When LaNiO2 (#123) is calculated with MS2, the site-resolved spin magnetic moment of Ni is 1.05 μB.

We ran r2SCAN on Mo4O15Y2 (#14) and found that its E_coh is 6.08 eV per atom.